When Pb3ZnTe4 [C2/m] is calculated with DFT (r2SCAN), the mean distance d_avg of the 6 nearest atoms from the Zn site is 2.966 Å.

We ran DFT (r2SCAN) on MgPbZnSnTe4 [P2/m] and found that its mean distance d_avg of the 6 nearest atoms from the Zn site is 2.927 Å.

When Pb3ZnSn2S6 [C2/m] is calculated with DFT (PBEsol), the mean distance d_avg of the 6 nearest atoms from the Zn site is 2.641 Å.